Ir<sub>4</sub>Al, slab cut parallel to the (100) plane, approximately 9 Å thick, {310} in cubic notation, with cobalt replacing the outermost iridium; DFT (PBEsol); D(E) averaged from about 0.2 eV below to about 0.2 eV above E<sub>F</sub> 1.115 states/eV per atom; spin polarization ratio near the Fermi energy -26.92 %; largest single-site spin moment (m<sub>max</sub>) 1.717 μB
Tc<sub>2</sub>P<sub>3</sub>, slab cut parallel to the (100) plane, ca. 10 Å thick, outermost phosphorus exchanged for antimony; hybrid DFT (HSE06); D(E) averaged from about 0.2 eV below to about 0.2 eV above E<sub>F</sub> 0.326 states/eV per atom
(100) CaZn<sub>2</sub>Si<sub>2</sub> surface (I4/mmm), 8.3 Å thick film; DFT (r2SCAN); ⟨d<sub>NN</sub>⟩ 2.551 Å; distance between the top and bottom atomic planes of the slab 6.330 Å; smallest interatomic separation 2.362 Å
Sr<sub>2</sub>FeTaO<sub>6</sub> (P2<sub>1</sub>/c); PBEsol+DMFT (remark: not the ground state); highest long-lived on-site d-electron moment in the paramagnetic (PM) phase 4.691 μB; maximum equal-time d-shell moment 4.720 μB
MnZnGa2 (P4/mmm), Hg substituting for Zn, 1 in 8; PET-OMat-S (machine-learned potential); substitution energy E<sub>sub</sub> 1.0 eV
CdZn<sub>2</sub>Te<sub>3</sub> (Cmc2<sub>1</sub>); bond-order (force field); volume 29 A^3/atom
(10-11) Ni<sub>2</sub>Se<sub>3</sub> surface (R-3c), 5.0 Å thick film; HISS; calculated energy gap 0.0 eV
(11-20) LuPtP surface (P-6m2), 6.1 Å thick film; r2SCAN+SOC; surface energy σ 1.6 J/m^2
(110) V<sub>5</sub>Sb<sub>4</sub> surface (I4/m), 6.9 Å thick film; hybrid DFT (HSE06); D(E) averaged from about 0.2 eV below to about 0.2 eV above E<sub>F</sub> 0.371 states/eV per atom
Sc<sub>4</sub>GeTeSe<sub>2</sub> (P2/m); optB88-vdW; D(E) averaged from about 0.4 eV below to about 0.4 eV above E<sub>F</sub> 0.461 states/eV per atom
Fr2KYBr6 (Fm-3m); hybrid DFT (HSE06); calculated smallest valence-to-conduction band gap at the same k-point 5.283 eV
MnBiSe<sub>2</sub>I (C2/m), Bi-site Pb (Pb<sub>Bi</sub>), 1-in-6 replacement; DFT (PBEsol) (remark: not the ground state); total magnetic moment per cell 29 μB; largest single-site spin moment (m<sub>max</sub>) 4.297 μB